First-principles data

- H2O* → OH* + H* on Mo(321) precovered with 1.2 C6H6/nm², periodic surface cell of 1.67 square nanometres: r2SCAN+rVV10//rev-vdW-DF2 (remark: the same calculation in rev-vdW-DF2 missed its lab check on clean surfaces' barriers) energy barrier for the surface reaction from the adsorbed initial state 0.42 eV, E_a of the reverse step, with the products adsorbed apart as the reference 2.29 eV
- surface step Al(C2H5)3(ads) → Al(C2H5)2(ads) + C2H5(ads) on Al-terminated θ-CuAl2(001) with a preadsorbed hfac coverage of 2.2 nm⁻², 1.83 nm² cell, hfac: hexafluoroacetylacetonate: optB88-vdW//rev-vdW-DF2 (remark: the same calculation in rev-vdW-DF2 missed its lab check on clean surfaces' barriers; the layer rearranges into a lower form than its reference; the barrier may be too high, as the path starts above the reactants' lowest state; the surface itself rearranges; counts from the reactant's rearranged layer; the top may be too high, as its layer is in a higher form than the reactant's; the search may have missed a lower arrangement of the layer; only an estimate, as no saddle converged) energy barrier for the surface reaction from the adsorbed initial state 0.42 eV
- the reaction SiH3CH3* → SiH2CH3* + H* on Si-terminated NbSi2(10-12) precovered with 16.3 F per nm², 1.53 nm² cell: r2SCAN+rVV10//rev-vdW-DF2 (remark: the same calculation in rev-vdW-DF2 missed its lab check on clean surfaces' barriers; the surface itself rearranges; it may split as it lands; the layer has a lower arrangement that the search missed; the layer rearranges into a higher form than its reference, and a lower one may exist; may include a further rebuilding of the surface) energy barrier for the surface reaction from the adsorbed initial state 1.57 eV
- decomposition of adsorbed CH3OH to adsorbed CH3 and adsorbed OH on Ir(211) with 12.8 preadsorbed F atoms per nm², periodic surface cell of 1.09 square nanometres: r2SCAN+rVV10//rev-vdW-DF2 (remark: the same calculation in rev-vdW-DF2 missed its lab check on clean surfaces' barriers; the barrier may be far too high, as the path may not begin at the reactant's lowest pose) energy barrier for the surface reaction from the adsorbed initial state 1.83 eV, transition-state destabilization relative to the clean surface, both energies referenced to the gas (positive = less stable) -0.11 eV
- reaction Hf(N(CH3)2)3(NH2)(Cp)* → Hf(HN(CH3)2)(N(CH3)2)2Cp(NH)* on Hf/N-terminated HfN(100): r2SCAN+rVV10//rev-vdW-DF2 (remark: the same calculation in rev-vdW-DF2 missed its lab check; a much lower path may exist) energy barrier for the surface reaction from the adsorbed initial state 2.08 eV
- HCOOH(ads) → CHOH(ads) + O(ads) on Ru(10-15) at an O precoverage of 8.9 nm⁻², periodic surface cell of 1.35 square nanometres: r2SCAN+rVV10//rev-vdW-DF2 (remark: the same calculation in rev-vdW-DF2 missed its lab check on clean surfaces' barriers; the barrier may be too high, as the path starts above the reactants' lowest state; the layer rearranges into a higher form than its reference, and a lower one may exist; the search may have missed a lower arrangement of the layer) energy barrier for the surface reaction from the adsorbed initial state 1.83 eV, transition-state energy referenced to the vapor-phase reactant 0.64 eV, transition-state destabilization relative to the clean surface, both energies referenced to the gas (positive = less stable) 1.38 eV
- surface reaction CH3C(CH3)CH3_ads → CH3C(CH2)CH3_ads + H_ads on RuAl(110), Al/Ru termination: r2SCAN+rVV10//rev-vdW-DF2 (remark: the same calculation in rev-vdW-DF2 missed its lab check; the slab's lower magnetic state isn't used) energy barrier for the surface reaction from the adsorbed initial state 0.01 eV
- elementary step SiCl4* → SiCl3* + Cl* on tetragonal WSi2(112) (Si termination) with CH3 pre-adsorbed at 4.8 per nm², periodic surface cell of 1.24 square nanometres: RPBE//rev-vdW-DF2 (remark: only an estimate, as no saddle converged; the reactant is unbound in this method, so this means little) energy barrier for the surface reaction from the adsorbed initial state 2.32 eV
- CH3OH(ad) → CH3O(ad) + H(ad) on Cp/Rh(211) (Cp precoverage 1.7 × 10¹⁴ cm⁻²), periodic surface cell of 1.78 square nanometres: optB88-vdW//rev-vdW-DF2 (remark: the same calculation in rev-vdW-DF2 missed its lab check on clean surfaces' barriers; the search may have missed a lower arrangement of the layer) energy barrier for the surface reaction from the adsorbed initial state 0.62 eV, E_a of the reverse step, with the products adsorbed apart as the reference 1.22 eV
- reaction ZrBr* → Zr* + Br* on Si-terminated ZrSi2(021) (axes c < a < b): rev-vdW-DF2 (remark: this method missed its lab check) energy barrier for the surface reaction from the adsorbed initial state 1.10 eV
- reaction CoCp(CO)2* → Co(cyclo[CCHCHCHCH])(CO)2* + H* on Si-terminated CoSi2(111) precovered with 3.4 (Cp) per nm², periodic surface cell of 1.49 square nanometres: optB88-vdW//rev-vdW-DF2 (remark: the same calculation in rev-vdW-DF2 missed its lab check on clean surfaces' barriers; the barrier may be far too high, as the path may not begin at the reactant's lowest pose; the surface itself rearranges; the layer rearranges into a higher form than its reference, and a lower one may exist; the search may have missed a lower arrangement of the layer) energy barrier for the surface reaction from the adsorbed initial state 2.03 eV, transition-state energy referenced to the vapor-phase reactant 1.19 eV
- reaction AlH2(Me-amd)* → AlH2* + Me-amd* on Al/Cu-terminated η2-CuAl(001) (axes b < c < a), Me-amd: N,N'-dimethylacetamidinate: r2SCAN+rVV10//rev-vdW-DF2 (remark: the same calculation in rev-vdW-DF2 missed its lab check) energy barrier for the surface reaction from the adsorbed initial state 0.40 eV, transition-state energy referenced to the vapor-phase reactant -2.15 eV